PBE+D3(BJ) predicts that 2H-tin(IV) sulfide (applied [11-20]–[1-100] shear of +3%) has a lowest zone-center optical phonon frequency (negative if imaginary) of 191.6 1/cm.

DFT-PBE gives SnSiO4 (space group P63mc) (on the lattice of SiGeO4) an effective mass of electrons of 0.58 m₀.